Calculated properties

## InB2P3 in Fmm2
r²SCAN+rVV10 results
mean atomic volume: 19.2 Å^3/atom